Calculated properties

MACE-MPA-0 (machine-learned potential) predicts that FeCoNi (space group Imm2) (+2% uniaxial strain along [100]) has a volume of 11.4 Å³ per atom.